When Ni2Cu3Zn4 in C2/m, no. 12 is calculated with r2SCAN, the N_3d(EF) of Ni in states/(eV·Ni atom) is 0.42, the N_3d(EF) of Cu in states/(eV·Cu atom) is 0.072 and the N_3d(EF) of Zn in states/(eV·Zn atom) is 0.008.
When La8Bi4SbTe3 in R-3m, no. 166 is calculated with r²SCAN+rVV10, the N_5s(EF) of Te in states/(eV·Te atom) is 0.003 and the N_5p(EF) of Te in states/(eV·Te atom) is 0.058.
When CaPdAg4 in F-43m is calculated with r2SCAN, the N_3d(EF) of Ca in states/(eV·Ca atom) is 0.23, the N_4d(EF) of Pd in states/(eV·Pd atom) is 0.16 and the N_4d(EF) of Ag in states/(eV·Ag atom) is 0.033.
When Hf2Ti3Ga4 in P21/c, no. 14 is calculated with r2SCAN, the N_5d(EF) of Hf in states/(eV·Hf atom) is 0.71, the N_3d(EF) of Ti in states/(eV·Ti atom) is 0.93, the N_4s(EF) of Ga in states/(eV·Ga atom) is 0.009 and the N_4p(EF) of Ga in states/(eV·Ga atom) is 0.14.